Simulation summary

Formula; Symmetry; System; Functional; Remark; Result
TaN; Fm-3m; (1 1 1) face, 17.8 Å slab, cut between atomic planes 1.27 Å apart, with Ta outermost on one side and N on the other, reconstructed in a cell of 3.11 × 5.38 Å, on the side cut with N outermost, for the N atom 2.40 Å below the outermost atom; r2SCAN; "in r2SCAN the structure is unstable, or nearly so, even before it's strained; may depend on the slab's thickness; the slab may have begun to change phase, so it may depend on the thickness; the clean faces are a reconstruction, which may need heat to form; the slab has begun to turn into another phase"; "Bader charge -1.67 e; shortest N-Ta distance 2.241 Å"
Al3Ir; P63/mmc; (0001) face, Na3As structure type, stepped 15.5 Å slab, surface cell 8.53 Å × 8.53 Å, γ = 60°, on one slab face, the Al site 1.04 Å beneath the outermost atom; r2SCAN; "r2SCAN probably overstates the clean faces' magnetism; may depend on the slab's thickness"; "Bader charge 0.70 e; shortest Al-Al distance 2.656 Å"
Al3Ta; I4/mmm; (1 1 0) face, D022 structure, 16.3 Å slab, with a stepped cut in a cell of 5.42 × 8.50 Å, for the outermost Al atom; r2SCAN; -; "Bader charge 0.20 e; shortest Al-Al distance 2.616 Å"